Calculated properties

We ran PBEsol on HSE06 geometries on Bi at a substitutional site complexed with P at a substitutional site (Bi_Ge–P_Ge) in germanium-I (at the measured lattice, charge +1, spin 1/2, about Cs symmetry, nucleus: Ge with 4 Ge at 2.44 to 2.45 Å, 5.95 Å from the atom with the most spin, mean of 2 alike) (remark: this charge is never the stable one; the isotropic part lacks core polarization) and found that its a_iso(⁷³Ge) is -15.4 MHz and its ⁷³Ge anisotropic hf coupling A_aniso (A∥ = A_iso + 2A_aniso) is -0.30 MHz.